Calculated properties

| Compound | Symmetry | System | Method | Remark | HSE06 diffusion barrier for interstitial copper along the most favourable path [eV] |
|---|---|---|---|---|---|
| NiGeO3 | R-3, No. 148 | - | HSE06 (on a learned potential's structures, which DFT didn't relax again where its forces were small, with any size correction from that potential's own relaxations, and in HSE06's lattice) | - | 1.388 |
| Sc3GeN2 | P63/mmc | - | HSE06 (on a learned potential's structures, which DFT didn't relax again where its forces were small, with any size correction from that potential's own relaxations, and in HSE06's lattice) | - | 0.761 |
| HfVO4 | C2/m, No. 12 | - | HSE06 (on a learned potential's structures, which DFT didn't relax again where its forces were small, with any size correction from that potential's own relaxations, and in HSE06's lattice) | here with no correction for the supercell's size | 0.375 |
| BaTa2O6 | P-31m, No. 162 | - | a search for hops corrected in HSE06 (with a learned potential, which alone relaxed some or all structures) | - | 0.263 |
| CaGa2O4 | P21, No. 4 | - | a search for hops corrected in HSE06 (with a learned potential, which alone relaxed some or all structures) | - | 1.333 |
| Sr3MgGe2O8 | C2/c | - | a search for hops corrected in HSE06 (with a learned potential, which alone relaxed some or all structures) | - | 0.404 |
| schafarzikite-type NiSb2O4 | - | ion: Cu, by: interstitial, directions: 1 | a search for hops corrected in HSE06 (with a learned potential, which alone relaxed some or all structures) | here with no correction for the supercell's size | 0.319 |
| FeTi2O5 | Cmcm, No. 63 | - | a search for hops corrected in HSE06 (with a learned potential, which alone relaxed some or all structures) | - | 0.866 |